compound & case & functional & Nb-O(ligand) bond order (Wiberg) & Nb–O(oxo) Wiberg bond order & lowest Nb–hydroxide bond order (Wiberg) & highest Wiberg bond index (WBI) between Nb and a hydroxide ligand & lowest Wiberg index between niobium and an aqua ligand & maximum niobium–water bond order (Wiberg) \\
\hline
[NbO(H$_{3}$SiO$_{4}$)(OH)$_{2}$(H$_{2}$O)$_{2}$] in aqueous solution & distorted octahedral, singlet, ligand bound by 1 O, protonated at O ×3; ligand, in any protonation state: silicate & ωB97M-V/SMD//B3LYP-D4 with no outer waters & 0.64 & 1.83 & 0.78 & 0.85 & 0.17 & 0.27 \\